First-principles data

r2SCAN predicts that an O atom (of a hydroxyl; neighbours In at 2.18 Å (which has 6 O), In at 2.23 Å (6 O); H at 0.992 Å; 0.99 Å from the defect) at interstitial H (charge -1; as a hydroxyl; nearest metals Zn at 2.6 Å, In at 2.6 Å, In at 2.7 Å, Ga at 3.0 Å and In at 3.4 Å) in a-InGaZnO4 model prepared by cooling at 270 K/ps (remark: not checked against measurements; a learned potential made the glass; metals trap two of the electrons, and in HSE06 such forms are almost never as stable as charge +1; without the cell's charged background, about 0.2 eV higher per unit of positive charge; with the core hole its sign may differ) has a ΔEB(O 1s, initial state) with respect to the pristine-film O average of -0.18 eV and an initial-state contribution to the O 1s binding energy shift, referenced to the same atom with no defect present of 0.10 eV.